DFT results

Calculations on K2LiAgCl4 in Imma, #74 with r²SCAN+rVV10 yield a hole effective mass along b of 2.0 mₑ, an a-axis hole mass mh,a of 4.7 mₑ and a hole effective mass along c of 16 mₑ.
Calculations on ScInO2Cl2 in Pmm2, #25 with r²SCAN+rVV10 yield a hole effective mass along b of 0.84 mₑ, an a-axis hole mass mh,a of 2.6 mₑ and a hole effective mass along c of 6.3 mₑ.
Calculations on Cs2RbSr2Cl7 in I4/mmm, #139 with r²SCAN+rVV10 yield a m* of holes parallel to the (001) plane of 6.0 mₑ and a hole effective mass along c of 8.6 mₑ.
With r²SCAN+rVV10, we obtain for C14H18O2 in P-1 a hole effective mass at 18° from the normal to the ac plane of 3.1 mₑ and an effective mass of holes at 10° to the a-axis of 3.9 mₑ.
With r²SCAN+rVV10, we obtain for C12H20Ca2CuN6O22 in P-1, #2 an effective hole mass along a direction 20 degrees from the crystallographic b axis of 20 mₑ.
With DFT (r2SCAN), we obtain for CaLa2S4 in I-42d a m* of holes parallel to the (001) plane of 0.97 mₑ and a hole effective mass along c of 1.1 mₑ.
Calculations on Gd6MnSi2S14 in P3, #143 with DFT (r2SCAN) yield a m* of holes parallel to the (001) plane of 11 mₑ and a hole effective mass along c of 29 mₑ.
With r²SCAN+rVV10, we obtain for C14H10N2 in P21/c a hole effective mass at 18° from the normal to the bc plane of 4.5 mₑ, a hole eff. mass (18° from c) of 6.5 mₑ and a hole effective mass along b of 9.7 mₑ.
Calculations on RaAc2PdO5 in P4/mbm, #127 with DFT (r2SCAN) yield a m* of holes parallel to the (001) plane of 7.1 mₑ and a hole effective mass along c of 1.8 mₑ.
With DFT (r2SCAN), we obtain for TbOCl in P4/nmm, #129 a m* of holes parallel to the (001) plane of 1.3 mₑ and a hole effective mass along c of 3.5 mₑ.
With r²SCAN+rVV10, we obtain for NdTeCl in P4/nmm a m* of holes parallel to the (001) plane of 0.30 mₑ and a hole effective mass along c of 2.4 mₑ.
Calculations on VO2 in C2/c, #15 with r²SCAN+U yield a hole effective mass at 13° from [10−1] of 1.8 mₑ, a hole effective mass at 19° from [101] of 3.5 mₑ and a hole effective mass along b of 6.1 mₑ.
Calculations on K5Y2Si4O13F in P21/m, #11 with DFT (r2SCAN) yield a hole effective mass along b of 1.3 mₑ and an a-axis hole mass mh,a of 32 mₑ.
Calculations on Ti(PO4)F in C2/c, #15 with DFT (r2SCAN) yield an effective mass of holes at 13° to the a-axis of 3.8 mₑ, a hole effective mass along b of 3.9 mₑ and a hole effective mass mh* at 13° from the (001) normal of 12 mₑ.
With DFT (r2SCAN), we obtain for Ac3ScP2N6 in P-3m1, #164 a m* of holes parallel to the (001) plane of 1.7 mₑ and a hole effective mass along c of 1.6 mₑ.
Calculations on Tl3HoSc2Se6 in C2/m, #12 with r²SCAN+rVV10 yield a hole effective mass perpendicular to the ab plane of 0.14 mₑ, an a-axis hole mass mh,a of 0.49 mₑ and a hole effective mass along b of 0.50 mₑ.